First-principles data

Σ85 (13 1 0)[001] symmetric tilt grain boundary in bcc Mo by DFT (r2SCAN) (remark: not checked against measurements) → Griffith work of fracture of the perfect crystal on the boundary planes 7.03 J/m²